Crystal, Space group, Case, Functional, Remark, Result, expt.
Na2HgSnSe4, I-4, -, DFT (r2SCAN), -, effective mass of electrons 0.24 m0, -
RuZnSn4, I4/mcm, "neutral Zn-on-Sn antisite, 24-atom cell", r2SCAN+D3(BJ), doubtful, DOS within ~0.4 eV of EF 0.203 states/eV per atom, -
Ti6InGaSe, "F-43m, No. 216", -, TM, -, enthalpy of formation -0.34 eV atom⁻¹, -
ordered Rb0.5K0.5MgH3, "P4/mmm, No. 123", "V_{H}⁰ (site 2 of 3), 40-atom host supercell", GW (G0W0@HSE06), -, computed largest gap near EF 2.363 eV; computed HOMO-LUMO gap 2.185 eV, -
TiNbMo2, F-43m, "neutral Nb-on-Ti antisite, 32-atom cell, from the pure elements", hybrid DFT (HSE06), doubtful: it includes the strain energy of another functional's geometry, formation energy -0.31 eV, -
Co2N, -, "(100)-oriented slab, around 8 Å in thickness", DFT (PBEsol), -, workfunction 4.56 eV, -
Ag, Fm-3m, "(311) surface, 9.8 Å film", DFT (r2SCAN), -, surface energy σ 1.05 J m-2, "Ag (Fm-3m): mean surface energy = 1.1 J/m² (solid-vapour, at the melting point)"
Ta5Ru6Ni, "Immm, No. 71", "Ni_{Ru}⁰ (next to 1 Ni, 5 Ru and 7 Ta), 24-site supercell, all Δμ = 0 relative to the elemental phases", hybrid DFT (HSE06), doubtful: it includes the strain energy of another functional's geometry, formation energy 0.77 eV, -
In2GeTe, I-42d, "(110) surface, 9.0 Å film", hybrid DFT (HSE06), -, average nearest-neighbor distance 2.694 angstrom; height difference between the highest and lowest nuclei in the film 7.803 angstrom; minimum distance between any two atoms 2.605 angstrom, -
LaInOSe2, "P4/nmm, No. 129", "(100) face, 8.2 Å thick film", hybrid DFT (HSE06), -, average nearest-neighbor distance 2.428 angstrom; height difference between the highest and lowest nuclei in the film 7.543 angstrom; minimum distance between any two atoms 2.215 angstrom, -
CsKPdH4, "I-4m2, No. 119", "(100) face, 6.1 Å thick film", DFT (PBEsol), -, surface energy σ 0.13 J m-2, -
ZrIrSi, "Pnma, No. 62", -, SevenNet-0 (machine-learned potential), -, enthalpy of formation -1.11 eV atom⁻¹, -
TiMoN, "P4/nmm, No. 129", -, DFT-LDA, -, DOS within ~0.2 eV of EF 0.623 states/eV per atom, -
Nb2Se3, -, "Ta substituting for Nb (site 1 of 2) in a sheet, 1 in 14", DFT (r2SCAN), -, unit-cell parameter a 3.452 angstrom; areal strain based on area per atom -0.064 %, -
Ba2VO4, "P2_1/c, No. 14", -, r2SCAN+rVV10, -, maximum atom-resolved spin moment 0.724 Bohr magnetons, -
NbRhCoGa, "F-43m, No. 216", "(110) face, 10.7 Å thick film", DFT (r2SCAN), -, net spin moment 0.31 μB/atom, -